DFT results

Au4Ag5In, (100)-oriented film, film thickness ~7 Å, plane indexed on the ordered lattice, Cu replacing the outermost Ag atoms by vdW-DF-C09 (remark: doubtful) → N(E) within ~0.2 eV of EF 0.293 states/eV per atom